LiTlCl4 in C2/m, No. 12, isolated sheet, layer count 1
functional: HISS
E_vac − E_VBM: 9.44 eV